Computed values

Crystal  Case  Theory  Remark  Result
gaseous VH3  name: vanadium trihydride  PBE0-D3(BJ)//ωB97X-D3(BJ)  not checked against measurements  IP_vert 9.48 eV; ionization energy (adiabatic, cation rearranged) 6.85 eV; vertical EA 1.13 eV; adiabatic electron affinity 1.50 eV; vertical detachment energy (VDE) of the anion 1.72 eV
gaseous SbCl5  name: antimony pentachloride  PBE0-D3(BJ)//ωB97X-D3(BJ)  not checked against measurements  IP_vert 10.96 eV; IP_ad 10.42 eV; vertical EA 2.62 eV; adiabatic electron affinity 3.67 eV; vertical detachment energy (VDE) of the anion 4.40 eV
gaseous Hacnac  name: 4-methylamino-3-penten-2-one  CCSD(T)//ωB97X-D3(BJ)  -  IP_vert 7.86 eV; IP_ad 7.63 eV
gaseous AlH(NH2)  name: amidohydridoaluminium  CCSD(T)//ωB97X-D3(BJ)  not checked against measurements  IP_vert 7.72 eV; IP_ad 6.86 eV; vertical EA 0.68 eV; adiabatic electron affinity 1.00 eV; vertical detachment energy (VDE) of the anion 1.26 eV
gaseous Rh(cod)  name: (1,5-cyclooctadiene)rhodium  B2GP-PLYP-D3(BJ)//ωB97X-D3(BJ)  not checked against measurements  IP_vert 6.09 eV; IP_ad 5.95 eV
gaseous Zr(MeCp)(OMe)  name: methoxo(methylcyclopentadienyl)zirconium  ωB97M-V//ωB97X-D3(BJ)  not checked against measurements  IP_vert 5.51 eV; IP_ad 5.47 eV; vertical EA 0.08 eV
gaseous Ni(CO)2  name: dicarbonylnickel  ωB97M-V//ωB97X-D3(BJ)  not checked against measurements; unsure, as CCSD(T) disagrees; the double hybrid and the other functionals disagree  IP_vert 7.71 eV
gaseous CF2  name: difluorocarbene  B2GP-PLYP-D3(BJ)//ωB97X-D3(BJ)  -  IP_vert 12.11 eV; IP_ad 11.24 eV; adiabatic electron affinity 0.24 eV
gaseous Mo(CO)4(CNMe)  name: tetracarbonyl(methyl isocyanide)molybdenum  B2GP-PLYP-D3(BJ)//ωB97X-D3(BJ)  -  IP_vert 7.71 eV
gaseous MoOF2  name: difluorooxomolybdenum  CCSD(T)//ωB97X-D3(BJ)  not checked against measurements  IP_vert 9.96 eV; IP_ad 9.54 eV; vertical EA 1.61 eV; adiabatic electron affinity 1.73 eV; vertical detachment energy (VDE) of the anion 1.78 eV
gaseous Al(OH)3  name: trihydroxoaluminium  CCSD(T)//ωB97X-D3(BJ)  not checked against measurements  IP_vert 12.18 eV; IP_ad 11.18 eV
gaseous YCl2(NHMe)  name: dichloro(methylamido)yttrium  r2SCAN-D4//ωB97X-D3(BJ)  not checked against measurements  IP_vert 8.86 eV; IP_ad 8.12 eV; vertical EA 0.93 eV; adiabatic electron affinity 1.05 eV; vertical detachment energy (VDE) of the anion 1.20 eV
gaseous SiH(NCO)  name: hydrido(isocyanato)silicon  CCSD(T)//ωB97X-D3(BJ)  not checked against measurements  IP_vert 9.21 eV; IP_ad 8.85 eV; vertical EA 1.01 eV; adiabatic electron affinity 1.22 eV; vertical detachment energy (VDE) of the anion 1.36 eV
gaseous SiF2ClBr  name: bromochlorodifluorosilane  PBE0-D3(BJ)//ωB97X-D3(BJ)  -  IP_vert 11.52 eV; IP_ad 11.15 eV
gaseous Mo(C2H4)(CO)4  name: tetracarbonyl(ethylene)molybdenum  B2GP-PLYP-D3(BJ)//ωB97X-D3(BJ)  not checked against measurements  IP_vert 8.11 eV; IP_ad 7.92 eV; vertical EA 1.13 eV; adiabatic electron affinity 1.63 eV; vertical detachment energy (VDE) of the anion 2.06 eV
gaseous Mo(NH3)  name: amminemolybdenum  PBE0-D3(BJ)//ωB97X-D3(BJ)  not checked against measurements; a ground state's spin is unsure  IP_vert 5.63 eV; IP_ad 5.42 eV; vertical EA 0.25 eV
gaseous HfF(NMe2)2  name: bis(dimethylamido)fluorohafnium  ωB97M-V//ωB97X-D3(BJ)  not checked against measurements  IP_vert 6.14 eV; IP_ad 5.96 eV; vertical EA 0.31 eV; adiabatic electron affinity 0.37 eV; vertical detachment energy (VDE) of the anion 0.48 eV
gaseous SiOCl  name: chlorooxosilicon  r2SCAN-D4//ωB97X-D3(BJ)  not checked against measurements  IP_vert 10.30 eV; vertical EA 2.35 eV; adiabatic electron affinity 2.91 eV; vertical detachment energy (VDE) of the anion 3.38 eV
gaseous AsHBr  name: bromohydridoarsenic  PBE0-D3(BJ)//ωB97X-D3(BJ)  not checked against measurements  IP_vert 8.89 eV; IP_ad 8.81 eV; vertical EA 1.40 eV; adiabatic electron affinity 1.52 eV; vertical detachment energy (VDE) of the anion 1.60 eV
gaseous ZrCpH3  name: (cyclopentadienyl)trihydridozirconium  B2GP-PLYP-D3(BJ)//ωB97X-D3(BJ)  not checked against measurements  IP_vert 9.74 eV; ionization energy (adiabatic, cation rearranged) 7.21 eV; vertical EA 0.21 eV; adiabatic electron affinity 0.57 eV; vertical detachment energy (VDE) of the anion 0.82 eV
gaseous GeF2(NH2)  name: amidodifluorogermanium  ωB97M-V//ωB97X-D3(BJ)  not checked against measurements  IP_vert 9.65 eV; IP_ad 8.49 eV; vertical EA 2.00 eV; adiabatic electron affinity 2.85 eV; vertical detachment energy (VDE) of the anion 3.56 eV
gaseous TiCl3(NMe2)  name: trichloro(dimethylamido)titanium  ωB97M-V//ωB97X-D3(BJ)  not checked against measurements  IP_vert 9.40 eV; IP_ad 8.74 eV; vertical EA 1.74 eV; adiabatic electron affinity 2.34 eV; vertical detachment energy (VDE) of the anion 2.76 eV
gaseous Ir(iPr-amd)(CO)2  name: dicarbonyl(N,N'-diisopropylacetamidinato)iridium  B2GP-PLYP-D3(BJ)//ωB97X-D3(BJ)  not checked against measurements  IP_vert 7.59 eV; IP_ad 7.35 eV; adiabatic electron affinity 0.17 eV; vertical detachment energy (VDE) of the anion 0.92 eV
gaseous IrCp(C2H4)(CO)  name: carbonyl(cyclopentadienyl)(ethylene)iridium  ωB97M-V//ωB97X-D3(BJ)  not checked against measurements  IP_vert 7.59 eV; IP_ad 7.16 eV